Simulation summary

r2SCAN+rVV10 predicts that Hg4Te3S in No. 160 has an ε_2^inter(3 eV) of 7.6 and an ε_2^inter(5 eV) of 8.4.